Formula, Space group, Functional, Mean bond length at the Be site for 2-fold coordination [Å]
Mg3BeC8, "Immm, orthorhombic", r2SCAN+rVV10, 1.967